Simulation summary

crystal	space group	system	method	remark	result
RaGaSiH	#156	-	HSE06	-	computed least direct gap 1.42 eV
NbI₄Br	#59	-	r2SCAN+rVV10	-	density 4.28 g/cm³; energy above competing phases 77 meV/atom; cohesive energy 2.89 eV/atom
Zr₂HIBr₅	#38	species: H2, start: crystal	optB86b-vdW	the crystal is unstable	mean energy to give off all its H2 -0.54 eV per molecule
NaInTi₂O₆	#26	-	r2SCAN, on the structure from r2SCAN	-	electronic permittivity in r2SCAN 5.61
CsF3	R-3m	-	r²SCAN	-	electronic permittivity by r2SCAN 2.67
CaGaSnH	#156	-	r2SCAN+rVV10, averaged at 300 K	-	mean hole mass 0.16 mₑ
V14OsSb	R-3m	-	r²SCAN	-	computed band gap 0.00 eV
ZrTi(CN₂)N₂	#156	-	r2SCAN+rVV10	without LO-TO splitting	highest zone-center phonon 2108 cm⁻¹
AcGaO	#141	-	r2SCAN+rVV10	-	width of the clear window above the lowest plasmon 0.02 eV; width of the hyperbolic range of photon energy 1.20 eV; chroma C* 15; lightness L* 65; redness a* -11; yellowness b* 9
Ba₂ZnWO₆	#225	temperature: 300, carriers: holes, doping: 19	r²SCAN	-	share of polar phonons in the pure crystal's scattering of holes at 300 K 92 %; holes' deformation potential 2.2 eV; electronic permittivity, as AMSET was given it 4.6; static permittivity, as AMSET was given it 32.0; polar phonon's effective energy 59 meV; longitudinal modulus, as AMSET was given it 225 GPa
TaP	#225	spin-unpolarized	r²SCAN	-	volume 16.0 Å³ per atom
Na2Ta2O5F2	I41md	-	G0W0 with the Bethe-Salpeter equation (from r2SCAN)	estimated for the indirect exciton, with the direct one at 5.09 eV	computed optical gap by G0W0 and the Bethe-Salpeter equation 4.95 eV